Simulation summary

harmonic transition-state theory on rev-vdW-DF2 gives the reaction RhCl(CO)2* → RhCl(CO)* + CO* on Si-terminated MnP-type RhSi(011) (axes b < a < c) precovered with 7.6 CH3 per nm² (1.58 nm² cell) (remark: this method missed its lab check on clean surfaces' barriers; the layer rearranges into a higher form than its reference, and a lower one may exist; the search may have missed a lower arrangement of the layer; the barrier may be far too high, as the top wasn't joined to the reactant; no saddle, as the path falls straight to the products; may be too fast, as any rise to the separated fragments isn't counted) a log10 of the reaction probability per collision from the gas (300 °C, if the layer doesn't block it) of 0.0.
harmonic transition-state theory on r²SCAN+rVV10//rev-vdW-DF2 gives the bond-breaking step CH3OH* → CH3O* + hydrogen adatom on molybdenum (110) with a preadsorbed CH2CHCHCH2 density of 1.8 nm⁻² (1.12 nm² cell) (remark: the same calculation in rev-vdW-DF2 missed its lab check on clean surfaces' barriers; the layer has a lower arrangement that the search missed; any barrier to entering the layer is left out) a log10 of the reaction probability per collision from the gas (300 °C, if the layer doesn't block it) of 0.0.